Computed values

When the Sc<sub>2</sub>RuGeSi (010) surface (C2/m) (slab thickness = 6.1 Å) is calculated with HISS (remark: doubtful: it includes the strain energy of another functional's geometry), the surface energy γ is 2.22 J m⁻².
When the ZrAuZn<sub>2</sub> (110) surface (F-43m) (slab thickness = 9.1 Å) is calculated with PBEsol, the surface energy γ is 1.37 J m⁻².
When the (100) surface of Zr6B2CS3 (C2/m) (7.5 Å film) is calculated with HSE06 (remark: doubtful: it includes the strain energy of another functional's geometry), the surface energy γ is 1.26 J m⁻².
We ran r2SCAN on the Mg<sub>3</sub>Y<sub>3</sub>Au<sub>2</sub>Ga (10-10) surface (P-62m) (slab thickness = 13.1 Å) and found that its surface energy γ is 1.33 J m⁻².
We ran LDA on the (100) surface of Au2CuIn (I4/mmm) (6.3 Å film) (remark: doubtful: it includes the strain energy of another functional's geometry) and found that its surface energy γ is 1.41 J m⁻².
We ran HSE06 on the (110) surface of TaCuZn2 (P4/mmm) (7.9 Å film) (remark: doubtful: it includes the strain energy of another functional's geometry) and found that its surface energy γ is 1.84 J m⁻².
When the TiGe<sub>2</sub> (11-20) surface (P6<sub>2</sub>22) (slab thickness = 10.6 Å) is calculated with PBEsol, the surface energy γ is 1.67 J m⁻².
We ran PBEsol on the CoO (10-10) surface (P6<sub>3</sub>mc) (slab thickness = 14.9 Å) (remark: not the ground state; doubtful: the result may have an error that comes from the set-up or the analysis) and found that its surface energy γ is 0.15 J m⁻².